Computed values

compound, case, method, remark, stable charge state at the VBM of 4H-SiC [e], stable charge state at the CBM of 4H-SiC [e]
C on Si's site near the interface of nitrided SiO2 on the polar faces of 4H-SiC, "0.9 Å into the amorphous SiO2 from interface 2, the C face, (000-1), of 4H-SiC against nitrided SiO2, at a site bonded to 1 C + 3 O", HISS, one site in one model; shallow levels aren't counted; includes a wider rearrangement of the stack, 2, 0.00